Q: What does HSE06 give for a neutral vacant Mo site (Va_Mo) (next to 6 Mo and 2 V) in VMo8 in I4/mmm, no. 139 (27-atom supercell, Mo-rich conditions) (remark: doubtful: it includes the strain energy of another functional's geometry)?
A: The defect formation energy is 4.28 eV.

Task: estimate the HSE06 result for a neutral vacant Sb site (Va_Sb) (site 4 of 6) in InGa7Sb8 in Pmm2, no. 25 (32-atom supercell, elemental reference states) (remark: doubtful: it includes the strain energy of another functional's geometry).
Answer: defect formation energy 4.04 eV

Q: What does r2SCAN give for a neutral N interstitial defect (N_i) in RuRhAl12 in Amm2, no. 38 (28-atom supercell, elemental reference states) (remark: doubtful: it includes the strain energy of another functional's geometry)?
A: The defect formation energy is -1.79 eV.

Task: estimate the HSE06+D3(BJ) result for a neutral Pt vacancy in IrPt2S6 in C2/m (27-atom cell, from the pure elements) (remark: doubtful: it includes the strain energy of another functional's geometry).
Answer: defect formation energy 3.62 eV